DFT results

Ta5NbW6 (Immm), neutral W monovacancy (next to 1 Nb and 7 Ta), supercell size: 24 atoms by HSE -> density of states within about 0.4 eV of the Fermi energy 0.746 states/eV per atom